formula, space group, method, result
Mg4Te2SSe, "Pmm2, No. 25", LAK, volume 29.2 Å³/atom
SrZnInGa2, "Imm2, No. 44", HISS, theoretical band gap 0.00 eV